First-principles data

Ti$_3$ON in R3c
functional: r2SCAN meta-GGA
bulk modulus B$_0$: 229 GPa

NaInO2 in R-3m
functional: r²SCAN+rVV10
bulk modulus B$_0$: 109 GPa

TiZrSi$_2$ in Pmc2$_1$
functional: r2SCAN meta-GGA
bulk modulus B$_0$: 150 GPa

AlCo$_2$Fe$_2$ in R$\bar{3}$m
functional: r2SCAN meta-GGA
bulk modulus B$_0$: 183 GPa

Cu2FeO2(BO3) in P21/c
functional: r²SCAN+U
bulk modulus B$_0$: 152 GPa

Zn$_3$Nb$_3$N in Fd$\bar{3}$m
functional: r2SCAN meta-GGA
bulk modulus B$_0$: 185 GPa

Al$_4$CoGd in Pmma
functional: r2SCAN meta-GGA
bulk modulus B$_0$: 101 GPa

Zr$_3$Te$_2$ in I4/mmm
functional: r2SCAN meta-GGA
bulk modulus B$_0$: 41 GPa

RuC4O4F6 in P-1
functional: r²SCAN+rVV10
bulk modulus B$_0$: 15 GPa

Pt$_2$Sr$_2$Ge in C2/c
functional: r2SCAN meta-GGA
bulk modulus B$_0$: 74 GPa

Sr5Br8Cl2 in P4/n
functional: r2SCAN meta-GGA
bulk modulus B$_0$: 29 GPa

C$_{15}$H$_{14}$ON$_2$ in P$\bar{1}$
functional: r²SCAN+D4
bulk modulus B$_0$: 12 GPa

RhRu$_7$ in P$\bar{6}$m2
functional: r2SCAN meta-GGA
bulk modulus B$_0$: 334 GPa

NiTlP$_3$O$_9$ in R3
functional: r²SCAN+U
bulk modulus B$_0$: 45 GPa

BaCrS2 in P4/nmm
functional: r2SCAN meta-GGA
bulk modulus B$_0$: 56 GPa

PdMg$_8$ in I4/mmm
functional: r2SCAN meta-GGA
bulk modulus B$_0$: 46 GPa

cubic strontium stannate
functional: r2SCAN meta-GGA
bulk modulus B$_0$: 167 GPa

Ta$_2$Si (ditantalum silicide) in I4/mcm
functional: r2SCAN meta-GGA
bulk modulus B$_0$: 229 GPa

SnSCNF in Pnma
functional: r²SCAN+rVV10
bulk modulus B$_0$: 18 GPa

CrSi in P213
functional: r2SCAN meta-GGA
bulk modulus B$_0$: 159 GPa

Na2SiO3 in Cmc21
functional: r2SCAN meta-GGA
bulk modulus B$_0$: 69 GPa

FeTiO$_3$ (iron(II) titanate) in Cc
functional: r²SCAN+U
bulk modulus B$_0$: 180 GPa
observed: FeTiO3 (ilmenite, R-3): bulk modulus = 170 GPa

GaMnSi in I4/mmm
functional: r2SCAN meta-GGA
bulk modulus B$_0$: 153 GPa

BeLiKF$_4$ in P6$_3$
functional: r2SCAN meta-GGA
bulk modulus B$_0$: 38 GPa

Mn5Ge in Cmmm, no spin
functional: r2SCAN meta-GGA
bulk modulus B$_0$: 267 GPa

K$_2$PbCl$_4$ (potassium tetrachloroplumbate(II)) in Pbam
functional: r2SCAN meta-GGA
bulk modulus B$_0$: 19 GPa

Tb$_5$GeSi$_2$ in Cmcm
functional: r2SCAN meta-GGA
bulk modulus B$_0$: 74 GPa

V$_2$TiC$_3$ in Immm
functional: r2SCAN meta-GGA
bulk modulus B$_0$: 302 GPa

InMoZr$_2$ in P4/mmm
functional: r2SCAN meta-GGA
bulk modulus B$_0$: 123 GPa

Ga$_5$Mn$_2$Ti in I4/mmm
functional: r2SCAN meta-GGA
bulk modulus B$_0$: 97 GPa

GaNiZr in P$\bar{6}$2m
functional: r2SCAN meta-GGA
bulk modulus B$_0$: 154 GPa

Ga4GeSb2Se in I-42m
functional: r2SCAN meta-GGA
bulk modulus B$_0$: 55 GPa